DFT (r2SCAN) predicts that Ti6InSb in Pm-3 has an ε$_1$ at 633 nm of 0.87 and an imaginary part of the dielectric constant at a wavelength of 633 nm of 23.
DFT (r2SCAN) predicts that intermetallic Li$_2$Ba$_2$Cd in Immm has an ε$_1$ at 633 nm of -7.4 and an imaginary part of the dielectric constant at a wavelength of 633 nm of 11.